Calculated properties

| compound | symmetry | functional | result |
|---|---|---|---|
| HfTi2MoC2N2 | P1 | PET-OMat-S (machine-learned potential) | bulk modulus K 257 GPa |
| K4AuI2Cl | P-1 | GW (G₀W₀@r²SCAN) | calculated band-gap energy 5.24 eV |